Simulation summary

- ordered Mg₀.₃₇₅Zn₀.₆₂₅O (P3m1, trigonal), +2% uniaxial strain along [1-100]: DFT (PBEsol) average transverse strain -0.743 %
- SnSeTe (P3m1, trigonal), -0.75% uniaxial strain along [1-100]: PBE+D3(BJ) average transverse strain 0.267 %